First-principles data

1. CFI (SiO2) at 0.7 bar and 310 K: PBE-D3(BJ) ΔE vs. quartz 9.08 kJ/mol per T